First-principles data

When the reaction Si-O + HF → Si-F + H-O of one molecule with one Si-O bond in amorphous Y2Si2O7 (at one 1.57 Å bond picked for a low transition state, with the attacked Si bonded to 4 O, and the leaving O to 1 Si and 2 Y at angles of 125° and 140° to the bond) is calculated with PBE0-D3(BJ) on r2SCAN+rVV10 geometries (remark: a learned potential made the glass; the attacked bond doesn't fully break), the theoretical supercell band gap at Γ in the product state is 6.72 eV.

We ran PBE0-D3(BJ) on r2SCAN+rVV10 geometries on the reaction Si-O + H2 → Si-H + H-O of one molecule with one Si-O bond in a-Si4O5N2 (single site selected for low E_TS, d(Si–O) = 1.69 Å, θ(Si–O–Si) = 94°, attacked Si bonded to 3 N + 1 O, leaving O to 2 Si) (remark: a learned potential made the glass) and found that its theoretical zone-centre energy gap of the cell prior to the molecule's arrival is 5.80 eV, its theoretical band gap E_g of the simulation cell (Γ point, pre-reactive complex) is 5.92 eV, its theoretical supercell bandgap at the Γ point in the transition state is 5.66 eV and its theoretical supercell band gap at Γ in the product state is 5.78 eV.

We ran r2SCAN+rVV10 on the reaction Si-O + CH3OH → Si-OCH3 + H-O of one molecule with one Si-O bond in borophosphosilicate glass (Si28B6P4O75, B:P:Si = 3:2:14) (one representative site, d(Si–O) = 1.61 Å, ∠Si–O–Si = 137°, attacked Si bound to 4 O, leaving O to 2 Si) (remark: the glass is a bond-switching model) and found that its theoretical zone-centre energy gap of the cell prior to the molecule's arrival is 5.71 eV, its theoretical band gap E_g of the simulation cell (Γ point, pre-reactive complex) is 5.25 eV and its theoretical supercell band gap at Γ in the product state is 5.76 eV.

When the reaction Si-O + HCl → Si-Cl + H-O of one molecule with one Si-O bond in non-crystalline SiOₓ of composition x = 1.75 (Si40O70 cell) (one representative site, d(Si–O) = 1.62 Å, ∠Si–O–Si = 127°, attacked Si bound to 4 O, leaving O to 2 Si) is calculated with PBE0-D3(BJ) on r2SCAN+rVV10 geometries (remark: the glass is a bond-switching model), the theoretical zone-centre energy gap of the cell prior to the molecule's arrival is 6.54 eV, the theoretical band gap E_g of the simulation cell (Γ point, pre-reactive complex) is 6.53 eV, the theoretical supercell bandgap at the Γ point in the transition state is 6.60 eV and the theoretical supercell band gap at Γ in the product state is 6.63 eV.

When the reaction Si-H + HBr → Si-Br + H2 of one molecule with one Si-H bond in amorphous hydrogenated silicon-rich nitride (SiN:H) with 13 atomic percent hydrogen (simulation cell Si52N56H16) (typical bond, 1.48 Å, Si bonded to 1 H, 2 N, 1 Si, leaving H bonded to 1 Si) is calculated with PBE0-D3(BJ) on r2SCAN+rVV10 geometries (remark: the glass is a bond-switching model; the molecule is no longer intact at the start), the theoretical band gap E_g of the simulation cell (Γ point, pre-reactive complex) is 4.14 eV.

When the reaction Ta-O + HCl → Ta-Cl + H-O of one molecule with one Ta-O bond in a-Ta2O5 (attack on the Ta of an TaO5 unit at one 1.89 Å bond chosen for a low saddle point, leaving O shared by 2 Ta with a bridging angle of 160°) is calculated with PBE0-D3(BJ) on r2SCAN+rVV10 geometries (remark: a learned potential made the glass; the attacked bond doesn't fully break), the theoretical supercell band gap at Γ in the product state is 5.21 eV.

We ran PBE0-D3(BJ) on r2SCAN+rVV10 geometries on the reaction Si-C + HBr → Si-Br + H-C of one molecule with one Si-C bond in amorphous organosilicate dielectric (SiCOH) with a CH2 bridge fraction of 0.25 (model composition Si32C16O48H32) (single typical site: bond length 1.84 Å, Si under attack with 3 O and 1 C neighbors, departing C with 2 H and 2 Si neighbors and angles to the bond of 110°, 110° and 110°) (remark: the glass is a bond-switching model) and found that its theoretical zone-centre energy gap of the cell prior to the molecule's arrival is 7.01 eV, its theoretical band gap E_g of the simulation cell (Γ point, pre-reactive complex) is 7.08 eV, its theoretical supercell bandgap at the Γ point in the transition state is 4.61 eV and its theoretical supercell band gap at Γ in the product state is 6.84 eV.